formula; symmetry; functional; bulk modulus [GPa]
NaNb6O5(BO3)2; P-3m1, No. 164; r²SCAN; 66
trirutile NiTa2O6; -; r²SCAN; 210
Pt2ZnAl2Si; P-4m2, No. 115; r²SCAN; 147
Ni4B3; P21/c, No. 14; r²SCAN; 244
TlAgThS3; Cmcm, No. 63; r²SCAN; 35
layered perovskite Sr2MoO4; -; r²SCAN; 145
Ta2W2C3N; Cmm2; r²SCAN; 364
Na8CdSb2O10; P-1, No. 2; r²SCAN; 83
Be4ThN4; Cmmm; r²SCAN; 186
CrO(PO4); Pnma, No. 62; r²SCAN; 40
Mn2Co3Ge; P-3m1, No. 164; r²SCAN; 208
Mg4N2S; R-3m, No. 166; r²SCAN+rVV10; 88
SrLaTe2; P4/mmm, No. 123; r²SCAN+rVV10; 48
Ca2VWO6; P21/c, No. 14; r²SCAN+U; 158
Ti5Cu4; I4/mmm, No. 139; r²SCAN; 139
Li12Ca6PbSi5S24; P222; r²SCAN+rVV10; 49
BeGaAl2GeN5; Cmc21, No. 36; r²SCAN; 205
Hf15SnGe16; Cm, No. 8; r²SCAN; 128
GaThO; R-3m, No. 166; PBEsol; 115
ordered Mg0.8Hg0.2S; I4/m, No. 87; r²SCAN+rVV10; 81
Ba5NiPd3Zn; Cmc21, No. 36; r²SCAN; 25
Hg2ScIn3Sn2S12; C2/m, No. 12; r²SCAN+rVV10; 59
AgFeS2; I-42d; r²SCAN; 66
CaCu3; R-3m, No. 166; r²SCAN; 85
Mg2AgIn; P4/mmm, No. 123; r²SCAN; 54
Fe3Ga2; I4/mmm, No. 139; r²SCAN; 138
Pt2Sn3; P63/mmc, No. 194; r²SCAN; 119
Ag8As; I4/mmm; r²SCAN; 101
Ca4NiFeMo2O12; P-1; r²SCAN+U; 154
FeCrWO6; P42nm, No. 102; r²SCAN+U; 221
Al2Zr2S2F7; I4/mmm, No. 139; r²SCAN; 117
Cs2Ga2Te5; C2/c, No. 15; PBEsol; 12